Computed values

At the LDA level, CdI2-type SiS2 (+2.25% shear strain between [0001] and [11-20]) shows a computed minimum direct band gap of 1.831 eV.

According to r2SCAN, Lu6TeO12 [R-3] (on the lattice of Bi6TeO12) has an electron effective mass m* of 0.51 m0.

At the PET-OMat-S (machine-learned potential) level, Nb2SB [P6_3/mmc] shows a cell volume per atom of 14.4 Å3/atom.

According to PBEsol+DMFT, Fe4Rh intermetallic [I4/m] has a maximum long-time d-shell magnetic moment in the paramagnetic phase of 2.078 Bohr magnetons and a largest unscreened (instantaneous) d-shell local moment of 2.504 Bohr magnetons.

At the PBEsol level, lead bismuth tantalum oxide (Pb2BiTaO6) [P4/mmm] shows a cell volume per atom of 15.0 Å3/atom.

According to r2SCAN, Lu2IrCo intermetallic [P4/mmm] (at 10 GPa) has a power reflection coefficient at 589 nm of 50.03 %, a n at 589 nm of 2.861, a 589 nm extinction coefficient of 2.827, a n at 193 nm of 1.844 and a 193 nm extinction coefficient of 2.279.

According to HSE06, barium carbide (BaC2) [C2/c] has a computed band-gap energy of 3.29 eV.

At the HSE06 level, hafnium nitride (HfN) [P6_3/mmc] (-2.25% uniaxial strain along [0001], other dimensions held) (remark: doubtful) shows an average band velocity magnitude at EF of 8.400 10⁵ m/s.

According to HSE06, K2H2Te [C2/c] has an electron effective mass m* of 0.47 m0.

According to r2SCAN, Cu2Ge [Fm-3m] has a length of lattice vector a of 5.623 Å, a mass density of 7.463 g/cm^3, an average nearest-neighbor distance of 2.435 Å and a min. NN distance for Cu of 2.435 Å.

At the HSE06 level, ordered Sn0.5Si2.5N4 [F-43m] shows a computed minimum direct band gap of 4.790 eV, a direction-averaged hole mass mh (harmonic mean) of 0.827 m0, a shear modulus (VRH average) of 199.6 GPa, a VRH Young's modulus of 489.5 GPa, a single-crystal elastic constant C11 of 458.8 GPa and a single-crystal elastic constant C12 of 217.8 GPa.

According to rVV10, C6H23N3NiO7Se [P-1] (on the lattice of C6H23N3NiO7S) has a largest on-site spin moment of 1.565 Bohr magnetons.

According to PET-OMat-S (machine-learned potential), Ti4RuAu intermetallic [P4/mmm] has a single-crystal elastic constant C44 of 77.75 GPa, a Poisson's ratio from the Hill-averaged bulk and shear moduli of 0.310, a vL (polycrystal) of 5.139 km/s, a vt (polycrystal) of 2.694 km/s and a ΘD (elastic) of 353.8 K.

At the HSE06 level, AgLuBaS2Te [Cmcm] shows a computed band-gap energy of 1.55 eV.

At the r2SCAN+D3(BJ) level, vanadium selenide (V2Se5) [P2_1/m] shows a mass density of 5.134 g/cm^3, an average nearest-neighbor distance of 2.368 Å, a length of lattice vector a of 7.741 Å, a unit-cell edge length b of 4.855 Å, a lattice constant c of 8.572 Å and a β angle of the conventional unit cell of 94.16 °.

According to HSE06, sodium platinum sulfide (Na2PtS2) [Immm] (-0.8% uniaxial strain along [010]) has a computed band-gap energy of 1.82 eV.